Computed values

Compound	Space group	Functional	Result
tetragonal PbRb	#142	DFT-r2SCAN	EFG V_zz (Pb) 17.8 ×10²¹ V/m²; asymmetry parameter of the electric field gradient at Pb 0.68
CaMo2B6	Immm	DFT-r2SCAN	optical absorption per unit volume of a small spherical particle in water between 400 and 700 nm 18 μm²/μm³; optical absorption per unit volume of a small spherical particle in water between 700 and 1350 nm 7.3 μm²/μm³
hexagonal Pu	#194	DFT-r2SCAN	colour parameter L* 84; color coordinate a* 2; CIELAB b* (+ yellow, − blue) 1; chroma C* 2
monoclinic Pd4Ca3Si2	#12	DFT-r2SCAN	ρλ along the worst axis 52.2 ×10⁻¹⁶ Ω m²
tetragonal Sn6Au4La	#121	DFT-r2SCAN	Fermi-level density of states 0.48 per eV per atom
monoclinic In2Pd4La3	#12	DFT-r2SCAN	single-crystal elastic constant C11 89.3 GPa; single-crystal elastic constant C12 63.1 GPa; single-crystal elastic constant C13 59.9 GPa; single-crystal elastic constant C22 125 GPa; single-crystal elastic constant C23 73.2 GPa; single-crystal elastic constant C33 107 GPa
orthorhombic ZrCuNaSeS2	#63	DFT-r2SCAN	theoretical electronic band gap 0.6 eV
PtCuZnGa	F-43m	DFT-r2SCAN	plasma energy 8.54 eV; root mean square (RMS) electron velocity on the Fermi surface 12.0 ×10⁵ m/s; ρ_0λ product 8.12 ×10⁻¹⁶ Ω m²
MgIn2TiO6	R3	DFT-r2SCAN	energy above hull (E_hull) 54 meV atom⁻¹; cohesive energy (E_coh) 5.32 eV/atom; ρ_calc 5.80 g/cm^3
hexagonal PdTi2As2	#194	DFT-r2SCAN	interband imaginary permittivity ε″ at 3 eV 11; interband imaginary permittivity ε″ at 5 eV 8.7
trigonal ErPbCsBr6	#149	r²SCAN+rVV10	d_NN(Er–Br) 2.77 Å; d_NN(Pb–Br) 3.01 Å; d_NN(Cs–Br) 3.55 Å
orthorhombic NiCoY2Si4	#38	DFT-r2SCAN	single-crystal elastic constant C44 77.8 GPa; single-crystal elastic constant C55 88.1 GPa; single-crystal elastic constant C66 63.3 GPa
Li3PuSb2	P-3m1	DFT-r2SCAN	size of the spin moment per plutonium atom with spin-orbit interaction included 4.85 μB
monoclinic OsLi2O5	#9	DFT-r2SCAN	energy separation between the two highest valence bands 0.10 eV
hexagonal CrHfC	#189	DFT-r2SCAN	d(log moment)/d(log volume) 2.03; bulk modulus under hydrostatic loading 226 GPa
tetragonal Al3AgY	#107	DFT-r2SCAN	d_NN(Ag–Al) 2.47 Å; d_NN(Y–Al) 3.12 Å
monoclinic VNb2Se4	#12	DFT-r2SCAN	magnitude of the V quadrupole coupling constant 0.619 MHz; highest-frequency V NQR line 0.123 MHz
orthorhombic BeBaS2	#40	DFT-HSE06	theoretical electronic band gap 3.8 eV
tetragonal BiPd2Sc5	#140	DFT-r2SCAN	unscreened intraband plasma energy 1.82 eV; unscreened plasma energy (minimum over polarisation directions) 1.64 eV; lowest volume plasmon energy E_p 13.30 eV; negative of the ratio of the real to the imaginary part of the permittivity at 633 nm 0.15; solar absorptance of an opaque sample 47 %; visible transmittance T_vis at a film thickness of 10 nm 41 %
trigonal TiNaCsBr6	#149	r²SCAN+rVV10	volume 38 Å^3/atom
Cs2ScGaTe4	Fddd	r²SCAN+rVV10	average volume of cesium atoms by Bader partitioning 42.3 Å3; average volume of scandium atoms by Bader partitioning 13.1 Å3; average volume of gallium atoms by Bader partitioning 17.6 Å3; average volume of tellurium atoms by Bader partitioning 54.3 Å3
RuC4O4I2	C2/c	r²SCAN+rVV10	d_NN(C–O) 1.13 Å; d_NN(Ru–C) 1.91 Å; d_NN(Ru–I) 2.76 Å
orthorhombic CoZrB4	#55	DFT-r2SCAN	single-crystal elastic constant C11 574 GPa; single-crystal elastic constant C12 139 GPa; single-crystal elastic constant C13 122 GPa; single-crystal elastic constant C22 586 GPa; single-crystal elastic constant C23 117 GPa; single-crystal elastic constant C33 469 GPa
trigonal FeMnTlCl6	#149	r²SCAN+U+rVV10	6s orbital population per Tl atom (occupied states) 2.0; thallium 6s band centre (filled states only, valence band top at zero) -3.17 eV; 6p orbital population per Tl atom (occupied states) 0.7; 3d orbital population per Mn atom (occupied states) 5.2; manganese 3d band centre (filled states only, valence band top at zero) -2.92 eV; 3d orbital population per Fe atom (occupied states) 5.8